Simulation summary

[r2SCAN meta-GGA] DyNiGe2 in Cmcm: free-carrier plasma energy without interband screening = 4.63 eV, lowest of the three principal unscreened plasma energies = 3.58 eV, lowest bulk plasmon energy = 16.69 eV, opaque-surface solar absorptance α_sol = 44 %, luminous transmittance T_lum for a 10 nm thin film = 28 %, width of the hyperbolic frequency range = 0.00 eV
[r2SCAN meta-GGA] Au3Al in C2/m: free-carrier plasma energy without interband screening = 7.25 eV, lowest of the three principal unscreened plasma energies = 6.37 eV, plasmonic quality factor −ε1/ε2 at 633 nm = 0.83, opaque-surface solar absorptance α_sol = 27 %, luminous transmittance T_lum for a 10 nm thin film = 29 %, width of the hyperbolic frequency range = 0.00 eV
[r2SCAN meta-GGA] Ti6AlSn in P-6m2: free-carrier plasma energy without interband screening = 2.40 eV, lowest of the three principal unscreened plasma energies = 2.08 eV, lowest bulk plasmon energy = 16.96 eV, opaque-surface solar absorptance α_sol = 42 %, luminous transmittance T_lum for a 10 nm thin film = 21 %, width of the hyperbolic frequency range = 0.00 eV
[r2SCAN meta-GGA] SrScGa4 in P6/mmm: free-carrier plasma energy without interband screening = 3.48 eV, lowest of the three principal unscreened plasma energies = 1.46 eV, lowest bulk plasmon energy = 13.09 eV, plasmonic quality factor −ε1/ε2 at 633 nm = 0.04, opaque-surface solar absorptance α_sol = 50 %, luminous transmittance T_lum for a 10 nm thin film = 35 %
[r2SCAN meta-GGA] La2Ir3PdSn4 in P-4m2: free-carrier plasma energy without interband screening = 3.79 eV, lowest of the three principal unscreened plasma energies = 2.11 eV, lowest bulk plasmon energy = 14.14 eV, plasmonic quality factor −ε1/ε2 at 633 nm = 0.11, opaque-surface solar absorptance α_sol = 43 %, luminous transmittance T_lum for a 10 nm thin film = 36 %
[r2SCAN meta-GGA] Mn2PdS4 in Fd-3m: free-carrier plasma energy without interband screening = 2.66 eV, lowest bulk plasmon energy = 20.66 eV, plasmonic quality factor −ε1/ε2 at 633 nm = 0.05, opaque-surface solar absorptance α_sol = 53 %, luminous transmittance T_lum for a 10 nm thin film = 43 %, absorptive part ε2 of the interband dielectric function averaged from 800 to 2500 nm = 23
[r2SCAN+rVV10] tetragonal CoSe: free-carrier plasma energy without interband screening = 2.16 eV, lowest bulk plasmon energy = 4.25 eV, spectral width of the transmission window above the plasmon = 0.00 eV, opaque-surface solar absorptance α_sol = 57 %, luminous transmittance T_lum for a 10 nm thin film = 41 %, absorptive part ε2 of the interband dielectric function averaged from 800 to 2500 nm = 17
[r2SCAN meta-GGA] Fe3Al in Pm-3n: free-carrier plasma energy without interband screening = 5.43 eV, lowest bulk plasmon energy = 19.14 eV, plasmonic quality factor −ε1/ε2 at 633 nm = 0.32, opaque-surface solar absorptance α_sol = 35 %, luminous transmittance T_lum for a 10 nm thin film = 22 %, absorptive part ε2 of the interband dielectric function averaged from 800 to 2500 nm = 33
[r2SCAN meta-GGA] AgGaAl5 in P4/mmm: free-carrier plasma energy without interband screening = 9.21 eV, lowest of the three principal unscreened plasma energies = 7.86 eV, lowest bulk plasmon energy = 14.47 eV, plasmonic quality factor −ε1/ε2 at 633 nm = 0.98, opaque-surface solar absorptance α_sol = 15 %, luminous transmittance T_lum for a 10 nm thin film = 10 %
[r2SCAN meta-GGA] Sr2Pt8Ge in Amm2: free-carrier plasma energy without interband screening = 3.46 eV, lowest of the three principal unscreened plasma energies = 3.12 eV, lowest bulk plasmon energy = 12.48 eV, plasmonic quality factor −ε1/ε2 at 633 nm = 0.29, opaque-surface solar absorptance α_sol = 37 %, luminous transmittance T_lum for a 10 nm thin film = 22 %
[r2SCAN meta-GGA] SrAuGa4 in Cmcm: free-carrier plasma energy without interband screening = 4.93 eV, lowest of the three principal unscreened plasma energies = 4.39 eV, lowest bulk plasmon energy = 12.81 eV, plasmonic quality factor −ε1/ε2 at 633 nm = 0.56, opaque-surface solar absorptance α_sol = 29 %, luminous transmittance T_lum for a 10 nm thin film = 17 %
[r2SCAN meta-GGA] Sc8P3NSe3 in R-3m: free-carrier plasma energy without interband screening = 2.70 eV, lowest of the three principal unscreened plasma energies = 2.13 eV, lowest bulk plasmon energy = 17.64 eV, opaque-surface solar absorptance α_sol = 59 %, luminous transmittance T_lum for a 10 nm thin film = 55 %, width of the hyperbolic frequency range = 0.00 eV
[r2SCAN meta-GGA] CaCr2As2 in I4/mmm: free-carrier plasma energy without interband screening = 3.30 eV, lowest of the three principal unscreened plasma energies = 2.37 eV, lowest bulk plasmon energy = 16.69 eV, opaque-surface solar absorptance α_sol = 57 %, luminous transmittance T_lum for a 10 nm thin film = 43 %, width of the hyperbolic frequency range = 0.00 eV
[r2SCAN meta-GGA] LaPt4Bi in F-43m: free-carrier plasma energy without interband screening = 2.95 eV, lowest bulk plasmon energy = 11.49 eV, opaque-surface solar absorptance α_sol = 42 %, luminous transmittance T_lum for a 10 nm thin film = 19 %, absorptive part ε2 of the interband dielectric function averaged from 800 to 2500 nm = 50
[r2SCAN meta-GGA] Sr9Tl4H in I4/m: free-carrier plasma energy without interband screening = 1.45 eV, lowest of the three principal unscreened plasma energies = 1.39 eV, lowest bulk plasmon energy = 9.07 eV, plasmonic quality factor −ε1/ε2 at 633 nm = 0.28, opaque-surface solar absorptance α_sol = 48 %, luminous transmittance T_lum for a 10 nm thin film = 39 %
[r2SCAN meta-GGA] Ti4RuCu in P4/mmm: free-carrier plasma energy without interband screening = 3.83 eV, lowest of the three principal unscreened plasma energies = 2.51 eV, lowest bulk plasmon energy = 11.28 eV, opaque-surface solar absorptance α_sol = 41 %, luminous transmittance T_lum for a 10 nm thin film = 16 %, width of the hyperbolic frequency range = 0.00 eV